optB88-vdW predicts that Al substituting for Sn (4-fold site) in SnS (Amm2) (8.33% Al) has a density of states within about 0.4 eV of the Fermi level of 0.178 states/eV per atom.